r²SCAN run on Au5Ag4Zn in P4/mmm, (110) surface, 8.1 Å film finished: workfunction = 4.5 eV
GGA-PBEsol run on Ac2MnO2Se2 in P-1, neutral Se interstitial, 28-atom cell finished: total spin moment per cell = 0.000 Bohr magnetons, maximum spin magnetic moment on a single atom = 3.853 Bohr magnetons
HSE run on trigonal BaCo₂F₆ in P3̄1m, No. 162, (112̄0) surface, 5.3 Å thick film finished: net magnetic moment μ = 0.7 μB/atom
r2SCAN+rVV10 run on tetragonal La₂Y₄Sn₃O₂ in I4/mmm, No. 139 finished: E_form = -1.8 eV/atom